DFT results

| crystal | symmetry | theory | C44 [GPa] | C55 [GPa] | C66 [GPa] |
|---|---|---|---|---|---|
| Sr2InTiS5 | Cmc21, No. 36 | r2SCAN meta-GGA | 29.4 | 29.5 | 30.5 |